Calculated properties

According to LDA, rhombohedral GaBP₂ (R3m) has a heat of formation of -0.17 eV atom⁻¹. At the PBEsol level, monoclinic Ca₂Si₂P₃Br₃ (Cm) shows a heat of formation of -0.72 eV atom⁻¹. According to PET-OMat-S (machine-learned potential), trigonal In₂Ga₃AlN₆ (P3m1) has a heat of formation of -0.41 eV atom⁻¹. According to PET-OMAD-S (machine-learned potential), hexagonal Mg₂Sc (P6₃/mmc) has a heat of formation of 0.03 eV atom⁻¹.